{"formula": "aqueous [AsO(C6H4O2)]⁻", "case": "trigonal pyramidal, singlet, ligand bound by 2 phenolic O; ligand, in any protonation state: catecholate", "xc": "ωB97M-V/SMD//B3LYP-D4 with no outer waters", "IAO net charge q(As) [e]": 1.27, "intrinsic atomic orbital charge on the catecholate ligand [e]": -1.15, "q_IAO(O_oxo) [e]": -1.12}